DFT results

We ran r²SCAN ΔSCF on r²SCAN+rVV10 geometries on a surface Ru atom (bonded to 6 Al and 4 Ru, and to N of the adsorbate; 0.2 Å above the adsorbate-free surface's top heavy atom) beside intact adsorbed N2O on bare RuAl(110) surface (1.00 nm⁻² coverage) (remark: its lab check passed, but had no case like this; at best metastable, as a reacted form is lower) and found that its Ru 3d5/2 chemical shift referenced to the substrate's own Ru 3d5/2 line is 0.78 eV, its Ru 3d5/2 XPS shift due to initial-state effects, measured from the substrate's own peak is 0.85 eV and its final-state contribution to the Ru 3d5/2 core-level shift relative to the substrate peak is -0.07 eV.